Simulation summary

Y2Pd2Al in Immm / r2SCAN / worst-axis ρ0λ 30.6 ×10⁻¹⁶ Ω m²
Y4IrSe2S in Imma / r2SCAN / worst-axis ρ0λ 24.8 ×10⁻¹⁶ Ω m²
Ba2NiRhBi4 in Amm2 / r2SCAN+rVV10 / worst-axis ρ0λ 47.5 ×10⁻¹⁶ Ω m²
HfNbC₂ in P4/mmm / r2SCAN / worst-axis ρ0λ 11.0 ×10⁻¹⁶ Ω m²
Sc2TiIr3 in P4/mmm / r2SCAN / worst-axis ρ0λ 31.8 ×10⁻¹⁶ Ω m²
ThPt2B2C in I4/mmm / r2SCAN / worst-axis ρ0λ 12.7 ×10⁻¹⁶ Ω m²
V₁₁Rh in Immm / r2SCAN / worst-axis ρ0λ 8.03 ×10⁻¹⁶ Ω m²
Ca₃Cu₂In₄ in C2/m / r2SCAN / worst-axis ρ0λ 36.3 ×10⁻¹⁶ Ω m²